Calculated properties

Task: estimate the hybrid DFT (HSE06) result for the point defect Pt(Rh) (q = 0) in InPtRh₂ (space group P4/mmm, #123) (32-atom cell, μ_i = μ_i(pure element)) (remark: doubtful: it includes the strain energy of another functional's geometry).
Answer: defect formation energy -0.2 eV